Simulation summary

compound	space group	case	functional	remark	result
gas-phase dissociation PEt → P + C2H5	-	-	PBE0-D3(BJ)//ωB97X-D3(BJ)	not checked against measurements	D_0 2.65 eV
Pt adatoms on Pt(111)	-	1.29 nm² cell	RPBE//rev-vdW-DF2	not checked against measurements; at best metastable in rev-vdW-DF2; lies above a mixture of thinner and denser layers in rev-vdW-DF2	integral formation energy per adsorbate at 15.5 nm⁻², Pt(s) reference 0.09 eV
wurtzite GaN with Zn on 8.33% of the cation sites and O on 8.33% of the anion sites	-	stress-free, one quasi-random Ga44Zn4N44O4 cell	r2SCAN+rVV10	this method missed its lab check	high-frequency dielectric constant perpendicular to the c axis 5.31; ε_∞,∥ 5.48
quartz (silicon dioxide)	#154	carbon-phosphorus pair (C_Si–P_Si), charge 0, spin 1/2, about C1 symmetry, nucleus: O with 2 Si at 1.60 Å, 2.89 Å from the atom with the most spin	r2SCAN on HSE06 geometries	this charge is never the stable one	e²qQ/h for ¹⁷O -5.29 MHz; integrated spin magnetization in the atom's Voronoi volume 0.027 electrons